A sheet of BiSbS3 (space group Cm) (2 layers) was studied in HSE06+D3(BJ), where its electron affinity χ equals 5.00 eV.
Measurements on MgO (magnesia, Fm-3m) find a band gap of 7.8 eV. wurtzite magnesium oxide (space group P63mc) was studied in DFT (PBE), where its theoretical widest gap in the density of states around EF equals 3.395 eV and its theoretical HOMO-LUMO gap equals 3.395 eV.
A (001) film of Cu2S (about 8 Å thick, with Au for the outermost Cu) was studied in DFT (PBEsol), where its ionization energy equals 4.76 eV.
A (111)-oriented surface of Cu3Au-type Ni3Mn (8.1 Å film) was studied in PET-OMat-S (machine-learned potential), where its γ_surf equals 2.06 J m-2.
Silicon at the gallium position (SiGa) (next to 1 Ga and 3 Se) in Ga2SeS (space group P-6m2) (1 in 16) was studied in DFT (LDA) (remark: doubtful), where its total spin moment ms of the cell equals 0.001 μ_B and its largest on-site spin moment equals 0.000 μ_B.
Within WC, a (001)-oriented surface of Fe2Si (diiron silicide) (space group I4/mmm) (17.6 Å film) is found to have an electronic density of states near the Fermi level (within about 0.2 eV) of 0.901 states/eV per atom, a spin polarization near the Fermi level of -7.62 % and a largest on-site spin moment of 2.119 μ_B.
Within DFT (PBE), platinum at the silver position (PtAg) in NiAg (space group R-3m) (1 in 16) (remark: doubtful) is found to have an electronic density of states near the Fermi level (within about 0.4 eV) of 1.085 states/eV per atom, a spin polarization near the Fermi level of -42.99 % and a total spin moment ms of the cell of 5.619 μ_B.
Within DFT (r2SCAN), a (010)-oriented surface of monoclinic yttrium niobate (16.4 Å film) is found to have an electron affinity χ of 3.56 eV.
Zr3C2 (space group R-3c) was studied in DFT (r2SCAN), where its electronic density of states near the Fermi level (within about 0.4 eV) equals 0.570 states/eV per atom.
Within DFT (LDA), a (100)-oriented surface of InAl2AsSb2 (space group I-4m2) (4.3 Å film) is found to have an ionization energy of 5.04 eV.
A (010)-oriented surface of HfTiSi4 (space group Amm2) (5.4 Å film) was studied in PET-OMat-S (machine-learned potential), where its γ_surf equals 1.91 J m-2.
A neutral tantalum interstitial (Ta_i) in Na2TaNbO6 (space group R3) (40-atom cell, from the pure elements) was studied in PET-OMat-S (machine-learned potential), where its E_f equals 2.51 eV.